crystal; space group; system; functional; remark; result
a-SiO₂ (4.1 OH/nm²); -; "reaction [C4H7O2]* + HfCl4 → Cl* + [C4H7O2]HfCl3 at a full inhibitor layer of butanoic acid (bound by nPrCOOH + OH* → C4H7O2* + H2O; 3.4 per nm²), less one molecule per cell,, 1.45 nm² cell"; ωB97M-V//r²SCAN+rVV10; "not checked against measurements; one patch of a glass that a learned potential made; the slab has a lower form"; reaction energy before product desorption, relative to the separated reactants -0.40 eV
InGaZnO₄ with an amorphous structure; -; "O atom (bonded to 1 In and 2 Ga; 3.61 Å from the defect) at interstitial H (charge -1; as a hydroxyl; nearest metals In at 2.5 Å, Ga at 2.6 Å, Ga at 2.7 Å, In at 2.8 Å and Ga at 2.9 Å)"; LAK on r²SCAN geometries; "such values missed their lab check; a learned potential made the glass; metals trap two of the electrons, and in HSE06 such forms are almost never as stable as charge +1"; ¹⁷O QCC (C_Q) 5.12 MHz
amorphous HfO2 with 6.7 OH per nm²; -; reaction O-H* + WCl5 → O-WCl4* + HCl, 1.19 nm² cell; r²SCAN+rVV10; "one patch of a glass that a learned potential made; other bonds change too; the saddle may be that of another motion"; "Bader charge on the reacting W atom in the transition state 2.39 e; Bader charge on the reacting Cl atom in the transition state -0.34 e"
initially bare Si(100), with buckled dimers (p(2×2)), after adsorbing 1.7 HCl per nm²; -; reaction HCl(g) → HCl(surface, split or whole), 1.18 nm² cell; r²SCAN+rVV10; this method missed its lab check on metals; "mean energy change of the reaction on going from zero to this coverage -2.96 eV; average ΔE of reaction over the coverage range from 0.8 per nm² to the present coverage -2.99 eV"
zinc-blende InP; F4̄3m; Sc-on-In substitution, neutral; r²SCAN; -; "Sc–P distance to the 4 nearest P neighbors 2.56 Å; harmonic scandium–phosphorus stretch constant for the 4 closest phosphorus atoms 5.8 eV/Å²"
dissociation of an isolated MoF₂Cl₃ molecule into MoF₂Cl₂ and Cl⁻ upon capture of a free electron; -; -; B2GP-PLYP-D3(BJ)//ωB97X-D3(BJ); not checked against measurements; thermochemical threshold at 0 K -1.14 eV
bare (100) face of TiN; -; inhibitor layer of (diethylamino)trimethylsilane (bound by SiMe3(NEt2) → SiC7H18N* + ½ H2), 1.78 nm² cell, 0.6 molecules per nm²; r²SCAN+rVV10; this layer may not form; vacuum level relative to the Fermi level, E_vac − EF 2.76 eV
GaAs; F-43m; cleavage through a sheet of interstitial H in the (110) plane, 8.8 H per nm² or 2 per primitive cell of the plane, neutral cell, cut between atomic planes 2.00 Å apart, with Ga and As outermost on both sides; r²SCAN; the guests' form in the crystal is probably only metastable; "cleavage stress σ at an opening of 0.25 Å (unrelaxed) 11.3 GPa; cleavage stress σ at an opening of 0.45 Å (unrelaxed) 14.8 GPa; cleavage stress σ at an opening of 0.6 Å (unrelaxed) 15.4 GPa; cleavage stress σ at an opening of 0.65 Å (unrelaxed) 15.4 GPa; cleavage stress σ at an opening of 0.9 Å (unrelaxed) 14.0 GPa; cleavage stress σ at an opening of 1.4 Å (unrelaxed) 8.68 GPa"
reaction cyclo[CH(SiCl)CHCHCHCH]* → cyclo[CH(Si)CHCHCHCH]* + Cl* on Si-terminated ZrSi2(021) (axes c < a < b); -; -; optB88-vdW//rev-vdW-DF2; the same calculation in rev-vdW-DF2 missed its lab check; forward barrier Ea,fwd, referenced to the adsorbed reactant 0.34 eV
the gas-phase ion-pair formation e⁻ + MoO2Cl(NEtMe) → MoOCl(NEtMe)⁺ + O⁻ + e⁻; -; -; PBE0-D3(BJ)//ωB97X-D3(BJ); not checked against measurements; thermochemical threshold at 0 K 12.26 eV
gas-phase dissociative ionization e⁻ + ZrMe → Zr⁺ + CH3 + 2 e⁻; -; -; r²SCAN-D4//ωB97X-D3(BJ); "not checked against measurements; a ground state's spin is unsure; an atom's spin-orbit lowering may be too small"; thermochemical threshold at 0 K 9.01 eV
the gas-phase dissociative ionization e⁻ + BClI → BCl⁺ + I + 2 e⁻; -; -; ωB97M-V//ωB97X-D3(BJ); not checked against measurements; thermochemical threshold at 0 K 11.63 eV